Calculated properties

Q: What does DD-PBE0 give for the O-site F dopant in low-density a-InGaZnO4 (5.24 g/cc) (remark: a learned potential made the glass; not checked against measurements)?
A: The standard deviation over sites of the reaction energy of filling the O vacancy (from ½F2, charge 0 when empty and +1 when filled, Fermi level at the conduction band minimum) is 0.44 eV and the standard deviation over sites of the reaction energy of filling the O vacancy (from ½F2, charge +2 when empty and +1 when filled, Fermi level at the conduction band minimum) is 0.58 eV.